First-principles data

PBEsol predicts that V₂Mn₃Au [P6₃/mmc, no. 194] has a lowest zone-center optical phonon frequency (negative if imaginary) of 61.64 cm⁻¹.
PBEsol gives MoIr₈ [I4/mmm, no. 139] a lowest zone-center optical phonon frequency (negative if imaginary) of 112.7 cm⁻¹.
MACE-MPA-0 (machine-learned potential) gives ZrPd₅In [P4/mmm, no. 123] a lowest zone-center optical phonon frequency (negative if imaginary) of 91.34 cm⁻¹.
r2SCAN gives TiCoGe [P6₃/mmc, no. 194] a lowest zone-center optical phonon frequency (negative if imaginary) of 54.52 cm⁻¹.
SevenNet-0 (machine-learned potential) gives IrCo₃Ni₃ [R3m, no. 160] a lowest zone-center optical phonon frequency (negative if imaginary) of 47.50 cm⁻¹.
PET-OMAD-S (machine-learned potential) predicts that RbKHgSb [P3̄m1, no. 164] has a lowest zone-center optical phonon frequency (negative if imaginary) of 24.45 cm⁻¹.
PBEsol predicts that Ni4Cd3Al [I4/mmm] has a lowest zone-center optical phonon frequency (negative if imaginary) of 95.35 cm⁻¹.
PET-OMat-S (machine-learned potential) predicts that Pt₁₆BiP [C2/m, no. 12] has a lowest zone-center optical phonon frequency (negative if imaginary) of -187.7 cm⁻¹.
rVV10 predicts that C₅H₈Se₃ [C2/c, no. 15] has a lowest zone-center optical phonon frequency (negative if imaginary) of 22.22 cm⁻¹.
MACE-MPA-0 (machine-learned potential) predicts that ordered Mg₀.₅Hg₀.₂₅Zn₀.₂₅S [Cm, no. 8] has a lowest zone-center optical phonon frequency (negative if imaginary) of 37.84 cm⁻¹.
PBEsol gives MgTaCo2 [Fm-3m] a lowest zone-center optical phonon frequency (negative if imaginary) of 187.6 cm⁻¹.
PBEsol gives CuCd₂AlTe₄ [I4̄2m, no. 121] a lowest zone-center optical phonon frequency (negative if imaginary) of 44.88 cm⁻¹.
PBEsol predicts that NbMoGa6 [P4/mmm] has a lowest zone-center optical phonon frequency (negative if imaginary) of 88.09 cm⁻¹.
PET-OMAD-S (machine-learned potential) gives ZnInPTe [R3m] a lowest zone-center optical phonon frequency (negative if imaginary) of 44.01 cm⁻¹.
PBEsol gives MgYRh₂Ga₂ [P3̄m1, no. 164] a lowest zone-center optical phonon frequency (negative if imaginary) of 103.9 cm⁻¹.
r2SCAN+D3(BJ) predicts that C₈H₁₀ [Pbca, no. 61] (-3% (100) biaxial strain) has a lowest zone-center optical phonon frequency (negative if imaginary) of 18.60 cm⁻¹.
PET-OMAD-S (machine-learned potential) gives Nb₃WSe₆ [R3, no. 146] (remark: doubtful: it relaxed to a cell whose proportions differ from the given one's by over 8%) a lowest zone-center optical phonon frequency (negative if imaginary) of 90.66 cm⁻¹.
PET-MAD-S 1.6 (machine-learned potential) gives ZnMoO₄ [I4₁/a, no. 88] a lowest zone-center optical phonon frequency (negative if imaginary) of -42.07 cm⁻¹.
PBEsol gives Co₂Pb₅ [R3̄m, no. 166] a lowest zone-center optical phonon frequency (negative if imaginary) of 55.00 cm⁻¹.
r2SCAN+rVV10 predicts that Si₂H₂Cl₄ [P2₁/c, no. 14] (pressurized to 2 GPa) has a lowest zone-center optical phonon frequency (negative if imaginary) of 47.13 cm⁻¹.
MACE-MPA-0 (machine-learned potential) gives Pb2VO4 [I4/mmm] a lowest zone-center optical phonon frequency (negative if imaginary) of -82.91 cm⁻¹.
MACE-MPA-0 (machine-learned potential) predicts that Ni₂CuAl₄ [R3̄m, no. 166] has a lowest zone-center optical phonon frequency (negative if imaginary) of 110.1 cm⁻¹.
SevenNet-0 (machine-learned potential) gives RuFeCu₄ [Pmmm, no. 47] a lowest zone-center optical phonon frequency (negative if imaginary) of 12.18 cm⁻¹.
LDA gives a 2D sheet of ZnCl₂ (-0.75% equibiaxial in-plane strain) a lowest zone-center optical phonon frequency (negative if imaginary) of 133.1 cm⁻¹.